{"formula": "PbI2 (lead iodide)", "case": "nanosheet", "xc": "DFT (LDA)", "remark": "without LO-TO splitting", "highest Γ-point phonon frequency [1/cm]": 132}
{"formula": "In2AsSb", "sg": "P-4m2, #115", "xc": "DFT (PBE)", "remark": "without LO-TO splitting", "highest Γ-point phonon frequency [1/cm]": 187}